{"compound": "monoclinic Mo1 S4 Sn1", "space_group": "C2/m, no. 12", "system": "2D sheet, 2 layers", "method": "LDA", "near-Fermi-level density of states (DOS, window half-width ≈ 0.2 eV) [states/eV per atom]": 0.380}
{"compound": "trigonal Ge1 Pd1 Ti1", "space_group": "P31m, no. 157", "system": "neutral Pd on the Ge site (next to 6 Pd and 3 Ti), 27-atom cell, from the pure elements", "method": "PBE+rVV10L", "remark": "doubtful: it includes the strain energy of another functional's geometry", "defect formation energy [eV]": 1.4}
{"compound": "orthorhombic O4 Sn1 Zn2(010) slab", "space_group": "Pbam, no. 55", "system": "4.9 Å film", "method": "PBE", "γ_surf [J/m^2]": 0.4}
{"compound": "thortveitite (Sc2Si2O7)", "system": "neutral O-site vacancy (site 3 of 3), 33-atom cell, from the pure elements", "method": "SevenNet-l3i5 (machine-learned potential)", "defect formation energy [eV]": 6.5}
{"compound": "cubic Ru1 Si1 V1(110) slab", "space_group": "F-43m, no. 216", "system": "6.0 Å film", "method": "PBE", "remark": "doubtful: it includes the strain energy of another functional's geometry", "γ_surf [J/m^2]": 2.0}
{"compound": "H5As2PO10", "space_group": "P-1", "method": "MACE-MPA-0+D3(BJ) (machine-learned potential)", "E_f [eV atom⁻¹]": -1.4}
{"compound": "monoclinic Cu2 Ni3 Sn2(001) slab", "space_group": "C2/m, no. 12", "system": "14.5 Å film", "method": "PBE", "near-Fermi-level density of states (DOS, window half-width ≈ 0.2 eV) [states/eV per atom]": 0.652}
{"compound": "monoclinic Al1 Cu3 In2 O6", "space_group": "C2/m, no. 12", "method": "MACE-MPA-0+D3(BJ) (machine-learned potential)", "B0 [GPa]": 137}